DFT results

MgZr2Sn (I4/mmm) by r2SCAN -> resistivity–mean free path product along the worst axis 37.8 ×10⁻¹⁶ Ω m²
LiTlNbCl6 (P-31c) by HSE06 -> calculated electronic band gap 1.49 eV
Ta5Nb (Cmmm) by r2SCAN -> spectral reflectance R(λ) at 450 nm 44 %, spectral reflectance R(λ) at 550 nm 37 %, spectral reflectance R(λ) at 633 nm 52 %, spectral reflectance R(λ) at 650 nm 58 %
PbAlAtO6 (P312) by r2SCAN -> electron effective mass mn* (density of states) 0.44 m_0, 300 K effective density of conduction-band states NC 7.4e+18 cm^-3, E_CB2 − E_CB1 4.66 eV, mh* 0.74 m_0, density-of-states mass md* for holes 1.2 m_0, VB effective density of states at room temperature 3.3e+19 cm^-3
NiRuCuGe (F-43m) by r2SCAN -> shortest Ni–Cu distance 2.52 Å, shortest Ni–Ge distance 2.52 Å, shortest Ru–Cu distance 2.52 Å
Eu2AgSi3 (Fddd) by r2SCAN -> bulk elastic modulus 67 GPa
Sc2Au2Sn (P4/mbm) by r2SCAN -> Vzz at the Sc nucleus 3.21 ×10²¹ V/m², EFG asymmetry (Sc) 0.93, Sc quadrupolar coupling constant CQ (absolute value) 17.1 MHz, highest nuclear quadrupole resonance frequency of scandium 3.32 MHz, Vzz at the Sn nucleus 4.30 ×10²¹ V/m², EFG asymmetry (Sn) 0.00
Sc2HfCu4Si4 (Immm) by r2SCAN -> spectral reflectance R(λ) at 450 nm 49 %, spectral reflectance R(λ) at 550 nm 51 %, spectral reflectance R(λ) at 633 nm 47 %, spectral reflectance R(λ) at 650 nm 46 %
ScAuGe (Pnma) by r2SCAN -> imaginary part of the interband dielectric function at 0.5 eV 18, imaginary part of the interband dielectric function at 0.75 eV 21, imaginary part of the interband dielectric function at 1 eV 22, imaginary part of the interband dielectric function at 1.25 eV 26, imaginary part of the interband dielectric function at 1.5 eV 28, imaginary part of the interband dielectric function at 2 eV 27
LiMnP (P4/nmm) by HSE06 -> calculated electronic band gap 1.43 eV
CaSnS2F (P4/nmm) by r2SCAN+rVV10 -> F 2p electron count per atom (filled states) 5.8, occupied F 2p band centre relative to EF -5.31 eV
C10H8O2 (P-1) by r2SCAN+rVV10 -> mean net atomic charge of C from Bader analysis 0.17 e, mean net atomic charge of H from Bader analysis 0.09 e, mean net atomic charge of O from Bader analysis -1.22 e
La8RuRhIr2 (P2/m), 99Ru Mössbauer spectroscopy by r2SCAN -> isomer shift (IS) at the Ru site relative to Ru metal 0.41 mm/s, nuclear quadrupole coupling constant of ruthenium 0.28 mm/s, Vzz at the Ru nucleus 3.63 ×10²¹ V/m², EFG asymmetry (Ru) 0.61
Na(C2H5O2N)(NO3) (Cc) by r2SCAN -> hole effective mass along the c axis 2.6 m_0, hole mass along the b-axis 2.7 m_0
YCuMgSe3 (P21/m) by r2SCAN shifted to the HSE06 gap -> refractive index extrapolated to infinite wavelength 2.70, ε_inf 7.31, 589 nm refractive index 2.99, optical anisotropy Δn in the long-wavelength limit 0.158, birefringence at a wavelength of 589 nm 0.200, direct absorption onset at α = 1 μm⁻¹ 2.10 eV
AcMg2Pt (Cmcm) by r2SCAN -> spectral reflectance R(λ) at 450 nm 58 %, spectral reflectance R(λ) at 550 nm 59 %, spectral reflectance R(λ) at 633 nm 57 %, spectral reflectance R(λ) at 650 nm 57 %
Ti3TaMn8 (P3m1) by r2SCAN -> Ti 3d projected DOS at the Fermi level (states/eV per Ti atom) 0.52, Ta 5d projected DOS at the Fermi level (states/eV per Ta atom) 0.56, Mn 3d projected DOS at the Fermi level (states/eV per Mn atom) 0.32
Sc2Co5AlB2 (P4/mbm) by r2SCAN -> mean Bader atomic volume of scandium 9.4 Å3, mean Bader atomic volume of cobalt 13.7 Å3, mean Bader atomic volume of aluminum 7.0 Å3, mean Bader atomic volume of boron 8.2 Å3
USeBr (P-1) by r2SCAN+rVV10 -> ΔHf -1.65 eV atom⁻¹
MnRhTiS4 (Cm) by r2SCAN -> mean net atomic charge of Mn from Bader analysis 1.25 e, mean net atomic charge of Rh from Bader analysis 0.49 e, mean net atomic charge of Ti from Bader analysis 1.76 e, mean net atomic charge of S from Bader analysis -0.88 e
Zr2Co3Si (P63/mmc) by r2SCAN -> Zr 4d electron count per atom (filled states) 3.2, occupied Zr 4d band centre relative to EF -2.55 eV, Co 3d electron count per atom (filled states) 7.9, occupied Co 3d band centre relative to EF -1.81 eV, Si 3p electron count per atom (filled states) 3.1, occupied Si 3p band centre relative to EF -3.97 eV
Cs2CrTe3O12 (R-3m) by r2SCAN -> magnitude of the spin contribution to the chromium magnetic moment in the presence of SOC 1.64 μB
CuNbO3 (C2/m) by r2SCAN -> G-modulus 25.0 GPa, elastic modulus (E) 64.6 GPa, Poisson's ratio σ 0.29, calculated density 4.93 g/cc, modulus of hydrostatic compression 37.7 GPa, universal anisotropy factor AU 4.9
Zr6BI12 (R-3) by r2SCAN+rVV10 -> ratio of bulk modulus to shear modulus 1.25, compressional wave velocity 2.85 km/s, transverse wave speed cT 1.78 km/s, average speed of sound 1.96 km/s, Debye temperature (ΘD) 182 K, amorphous limit of the lattice thermal conductivity 0.35 W/m·K